Computed values

the surface step CH3CH2OH* + I* → CH3CH2O* + HI* on the (110) face of molybdenum was studied in harmonic transition-state theory on rev-vdW-DF2 (remark: this method missed its lab check on barriers), where its log10 of the forward rate constant in s⁻¹ (200 °C, per site at unit coverages) equals 1.5, its log10 of the forward rate constant in s⁻¹ (300 °C, per site at unit coverages) equals 3.5, its log10 of the forward rate constant in s⁻¹ (400 °C, per site at unit coverages) equals 4.9 and its log10 of the backward rate constant in s⁻¹ (300 °C, per site at unit coverages) equals 9.6.

the gas-phase dissociation SiMe2(NCO)⁺ → SiMe(NCO) + CH3⁺ was studied in ωB97M-V//ωB97X-D3(BJ) (remark: not checked against measurements), where its dissociation energy at 0 K equals 5.67 eV.

Within r²SCAN+rVV10, Bi on the W site (Bi_W) in tungstenite (tungsten disulfide) [P63/mmc, No. 194] (remark: the spin is unsure) is found to have a unpaired electrons (charge -2) of 1 and a local moment on the Bi atom (charge -2, in its PAW sphere) of 0.01 μB.

Within rev-vdW-DF2//r²SCAN+rVV10, GeH4 adsorbed on H-terminated Si(110) (one H per top-layer Si atom) (1.25 nm² cell) (remark: not checked against measurements) is found to have a molecular adsorption energy (negative if bound) of -0.15 eV.

Within rev-vdW-DF2, adsorbed H2 on Ni/Si-terminated NiSi(111) (remark: this method missed its lab check) is found to have an adsorption energy (negative if bound) of -0.07 eV.

Within RPBE//rev-vdW-DF2, the dissociation AlF* → Al* + F* on Al/Co-terminated CoAl(110) is found to have an activation barrier from the adsorbed reactant of 1.70 eV and an energy of the transition state relative to the gas-phase reactant of -0.85 eV.

Y on the Si site (Y_Si) in β-silicon nitride (in its lowest form at each charge) was studied in r²SCAN (remark: not checked against measurements), where its relaxation volume (charge 0) equals 17.5 Å³.

O on F's site in rutile MgF2 [P42/mnm] was studied in r²SCAN with HSE06 band edges (remark: such peaks were too low in GaN; this method missed its lab check on levels), where its emission peak if radiative (hole capture at charge -1) equals 3.39 eV.

A Ga atom (bonded to 5 O at 1.82 to 2.23 Å) in Ga2O3 in the amorphous state (defect-free, quenched sample 3) was studied in HSE06 on r²SCAN geometries (remark: such values missed their lab check; a learned potential made the glass), where its quadrupole coupling C_Q of ⁷¹Ga equals -21.2 MHz.

The step along [1-210] (that of faces tilted towards (10-10)) on the (10-11) surface of Ru [P63/mmc] (unreconstructed, terrace ending in a close pair of planes, one layer high, from the vicinal (30-32) surface with terraces 13.4 Å wide, lowest-energy edge termination in PBEsol, whose least coordinated atom is Ru with 8 neighbours) was studied in GGA-PBEsol (remark: such dipoles came out smaller than the few measured ones), where its step dipole moment per period (positive if it lowers the work function) equals 0.054 D.

Within r²SCAN, an In atom (neighbours O at 2.10, 2.16, 2.17, 2.20, 2.25 and 2.39 Å; nearest metal In at 3.01 Å; 2.65 Å from the defect) at interstitial H (charge 0; as H on metal; nearest metals Zn at 1.7 Å, In at 2.2 Å, Zn at 2.3 Å, In at 2.6 Å and Zn at 2.9 Å) in amorphous In-Zn oxide (In:Zn = 1:1) (remark: a learned potential made the glass; the structure isn't a minimum in HSE06; this method's Ga and In couplings were 30 to 70% too small in two measured radicals; the isotropic part lacks core polarization; this form is never the stable one in HSE06) is found to have an isotropic ¹¹⁵In hyperfine coupling of -74.6 MHz, a principal ¹¹⁵In hyperfine value (smallest in size) of -72.7 MHz, a principal ¹¹⁵In hyperfine value (middle in size) of -74.2 MHz and a principal ¹¹⁵In hyperfine value (largest in size) of -76.9 MHz.

Within PBEsol on HSE06 geometries, the Co interstitial (Co_i) in monoclinic hafnium oxide (charge +3, spin 1, about Ci symmetry, nucleus: O with 4 Hf at 2.15 to 2.27 Å, 2.58 Å from the atom with the most spin, mean of 2 alike) (remark: another electronic state than HSE06's; the sign means little, as η is near 1) is found to have a quadrupole coupling eQVzz/h of ¹⁷O of 1.58 MHz.

Within harmonic transition-state theory on RPBE//rev-vdW-DF2, the reaction CH2CCH2* + O* → CH2CCH* + OH* on Ir(111) is found to have a log10 of the forward rate constant in s⁻¹ (200 °C, per site at unit coverages) of -0.8, a log10 of the forward rate constant in s⁻¹ (300 °C, per site at unit coverages) of 1.6, a log10 of the forward rate constant in s⁻¹ (400 °C, per site at unit coverages) of 3.3 and a log10 of the backward rate constant in s⁻¹ (300 °C, per site at unit coverages) of 2.4.

Within HISS, an N dangling bond (backed by two Si) near the interface of nitrided SiO2 on Si(001) (1.9 Å into the amorphous SiO2 from interface 2, total charge -1, reaction: N-H + H in a bond of the channel → bare N + H2) (remark: one path at one site in one model; the bonds that change differ from those named; not checked against measurements) is found to have a forward barrier of 1.33 eV, a reverse barrier of 0.21 eV and a reaction energy (final less initial state) of 1.11 eV.

Within r²SCAN+rVV10//rev-vdW-DF2, NbCl5 adsorbed on Si-terminated NbSi2(10-12) (remark: the same calculation in rev-vdW-DF2 missed its lab check on binding energies) is found to have a harmonic free energy of adsorption at 10 Pa (200 °C) of -1.19 eV, a harmonic free energy of adsorption at 10 Pa (300 °C) of -0.90 eV and a harmonic free energy of adsorption at 10 Pa (400 °C) of -0.62 eV.

Within PBE0-D3(BJ)//ωB97X-D3(BJ), the gas-phase DEA reaction NbF2Cl + e⁻ → NbFCl⁻ + F (remark: not checked against measurements; a ground state's spin is unsure) is found to have a thermochemical threshold energy at 0 K of 4.84 eV.

The reaction BuSH → SBu* + H* (by S-H scission; BuSH = butanethiol) on (0001) surface of cobalt with all fcc hollow sites occupied by hydrogen atoms (0.84 nm² cell) was studied in optB88-vdW//r²SCAN+rVV10 (remark: not checked against measurements), where its reaction energy (from the separated reactants to the adsorbed products) equals 0.31 eV.

a single Cu adatom on Ta(110) with Au in a quarter of its top layer was studied in GGA-PBEsol (remark: the same calculation in r2SCAN+rVV10 missed its lab check on metal adatoms; the added element's arrangement is assumed), where its adsorption energy from the free atom (negative if bound) equals -3.736 eV.

The coherent twin boundary with (111) as the twin plane in gallium nitride [F-43m, No. 216] (a rotation twin) was studied in HSE06 on r²SCAN geometries, where its step in an electron's potential energy across the fault (going towards the cation face) equals 0.095 eV.

Within DD-RSH-CAM, the Ni interstitial (Ni_i) in aluminum nitride (remark: a lower state may be missing; less sure for a partly filled d or f shell; a charge may not be stable; this method missed its lab check) is found to have a transition level above valence band (0/-2) of 6.27 eV and a transition level below conduction band (0/-2) of 0.12 eV.

the aqueous cleavage of the Si-O bond of SiH-O at a corner of the cage Si4O6, whose other corners bear H (a cluster model of hydrogen silsesquioxane) by acid hydrolysis with H3O⁺ (3 further explicit waters, etchant at 1 mol/L, associative path) was studied in PBE0-D3(BJ)/SMD//B3LYP-D4 (remark: this method missed its lab check; the change with temperature is unreliable; probably too high, as the hydronium must stay beside the bond), where its log10 of the Eyring rate per bond in s⁻¹ (80 °C, 1 mol/L of etchant) equals 1.8 and its log10 of the Eyring rate per bond in s⁻¹ (160 °C, 1 mol/L of etchant) equals 2.0.

Zr on the In site (Zr_In) in bixbyite indium oxide [Ia-3, No. 206] (C2-symmetric In site, charge +1, no free-carrier scattering, 1e20 defects/cm³) was studied in r²SCAN + T-matrix and Boltzmann transport (remark: this method missed its lab check on dopants that give free carriers; the defect's scattering is probably a little low), where its lattice thermal conductivity at 300 K (free paths limited by boundaries to 20 nm) equals 3.72 W/(m K), its lattice thermal conductivity at 300 K (free paths limited by boundaries to 100 nm) equals 6.24 W/(m K) and its lattice thermal conductivity at 300 K (free paths limited by boundaries to 1000 nm) equals 10.5 W/(m K).

Within GGA-PBEsol, Mg substituting for Ni at the Σ3 (112)[1-10] symmetric tilt grain boundary in CsCl-type NiAl (1.24 solute atoms per nm²) (remark: not checked against measurements) is found to have a segregation energy from the same sort of site in bulk NiAl (negative if bound) (most stable site) of -0.47 eV.

Within LDA, a parallel bilayer of ZrS2 on H-MoTe2 sliding from AbA BcA to AbA CaB stacking (sites lettered from the bottom, anions in capitals, strained to a common lattice) (remark: not checked against measurements; rough, as the gap is nearly or fully closed) is found to have a change in the electrostatic potential step (vacuum above minus below) of 75.8 mV, a switchable 2D polarization (half the magnitude of the change in the vertical dipole per area) of 0.336 pC/m, a sliding barrier (out of AbA BcA stacking) of 52.93 meV per unit cell, a sliding barrier per area (out of AbA BcA stacking) of 4.909 meV/Å², a sliding barrier (out of AbA CaB stacking) of 0.69 meV per unit cell and a peak interlayer shear stress (out of AbA BcA stacking) of 812 MPa.

substitutional ruthenium on an titanium site in a-Ti42Si8N50 (mean over sites) was studied in RPBE on r²SCAN geometries (remark: not checked against measurements; a learned potential made the glass; some hops don't start from their lowest state; some hops differ from the host atom's; sites were chosen for an easy hop of the host's atom), where its binding energy to a neighbouring Ti vacancy (positive if they attract) equals 0.07 eV.

Within r²SCAN+rVV10, one W atom on a substrate-free 1H-MoS2 single layer with an isolated S vacancy in the upper atomic plane of S (where it lands from above) (remark: this method missed its lab check) is found to have a height above the sheet's mid-plane of 1.89 Å.

Within r²SCAN+rVV10, the wurtzite polymorph of Al0.75Sc0.25N with As substituting for 2.08 of every 100 anions (stress-free, one quasi-random Al36Sc12N47As cell) (remark: this method missed its lab check) is found to have an optical permittivity perpendicular to c of 4.91 and an optical permittivity along c of 5.19.

Within transition-state theory on PBEsol with r²SCAN+rVV10's prefactor, a single ruthenium adatom on Cu(100) whose surface layer is a quarter Zn (remark: not checked against measurements; the added element's arrangement is assumed) is found to have a rate per path of hopping in the easiest direction (25 °C) of 3e-05 s⁻¹, a rate per path of hopping in the easiest direction (100 °C) of 0.082 s⁻¹, a rate per path of hopping in the easiest direction (250 °C) of 680 s⁻¹ and a rate per path of hopping in the easiest direction (400 °C) of 100000 s⁻¹.

Within r²SCAN, an O atom (bonded to 3 In at 2.03 to 2.09 Å) in amorphous multicomponent oxide with In, Ga and Zn cations in a mole ratio of 5:1:6 (defect-free, quenched sample 4) (remark: such values missed their lab check; a learned potential made the glass) is found to have a quadrupole coupling C_Q of ¹⁷O of 3.48 MHz and a field-gradient asymmetry η of 0.67.

interstitial O in amorphous In-Ga-Zn oxide (In:Ga:Zn = 2:1:1) (charge -1, with O bonded to Zn at 1.90 Å, Zn at 1.94 Å, Zn at 1.98 Å) was studied in r²SCAN (remark: a learned potential made the glass), where its Bader charge of that O equals -1.07 e.

the gas-phase ion-pair formation e⁻ + RhCp(CO)(py) → Rh(CO)(py)⁺ + Cp⁻ + e⁻ (py: pyridine) was studied in B2GP-PLYP-D3(BJ)//ωB97X-D3(BJ) (remark: not checked against measurements; a ground state's spin is unsure), where its thermochemical threshold energy at 0 K equals 8.14 eV.

Within B3LYP-D4/C-PCM, the reaction Si(OH)3-OZr(OH)3 + HF (aqueous Si–O cleavage, Zr silicate cluster model) (3 further explicit waters, etchant at 1 mol/L, associative path) (remark: this method missed its lab check; the metal has fewer neighbors than in many solids, so may react far more easily than its film; the metal may hold too few waters; forms with a further bridge, which can be much lower, were left out) is found to have a Gibbs energy rise at 25 °C (between the two points that set ωB97M-V's barrier) of 80.8 kJ/mol.